Ba5Al5Si (P-6m2), neutral vacant barium site (16-fold site), 44-atom cell
functional: OFR2
D(E) averaged from about 0.4 eV below to about 0.4 eV above EF: 0.554 states/eV per atom